Computed values

When Ir_Mo in MoSi₂(101̄1) (hexagonal, Si termination, site depth 4.6 Å) is calculated with rev-vdW-DF2 (remark: this method missed its lab check on pure metals), the Ir_Mo defect formation energy with chemical potentials from solid Ir and solid Mo is 0.62 eV.
When Ru(101̄1) with one Ru atom 4.4 Å below the surface replaced by In is calculated with BEEF-vdW on rescaled rev-vdW-DF2 geometries (remark: the same calculation in rev-vdW-DF2 missed its lab check on pure metals), the substitutional incorporation energy (In source: gaseous InH₃ minus 3/2 H₂, Ru sink: crystalline Ru) is -0.98 eV.
When the Ni/Si-terminated NiSi(010) slab with In substituted for one of its top-layer Si atoms (axis convention b < a < c) is calculated with BEEF-vdW on rescaled rev-vdW-DF2 geometries (remark: the same calculation in rev-vdW-DF2 missed its lab check on pure metals), the substitutional incorporation energy (In source: gaseous InH₃ minus 3/2 H₂, Si sink: crystalline Si) is -2.35 eV and the energy of the impurity at this site relative to the same kind of site 5.0 Å deep (negative means more stable here) is -1.82 eV.
We ran r2SCAN+rVV10 on rescaled rev-vdW-DF2 geometries on Br in place of one Si atom 4.6 Å below the Si/Ti-terminated C54-TiSi2(131) surface (axes a < b < c) (remark: the same calculation in rev-vdW-DF2 missed its lab check on pure metals) and found that its formation energy of substitutional Br on the Si site relative to HBr(g) − 1/2 H₂(g) and Si(s) is 1.88 eV.